First-principles data

compound; symmetry; case; theory; result
Ta2VB2; P4/mbm; (211) surface; r²SCAN; vacuum work function 4.07 eV
rhombohedral InZrSe3; R-3, no. 148; -; r²SCAN; average volume per atom 31.1 A^3/atom